* Ba2GdInTe5 (space group #36), r2SCAN+rVV10 optimized structure: LAK calculated VBM–CBM gap 1.27 eV
* chalcopyrite AgInSe2, r2SCAN+rVV10 optimized structure: LAK calculated VBM–CBM gap 0.77 eV; vs expt.: band gap 1.24 eV (chalcopyrite)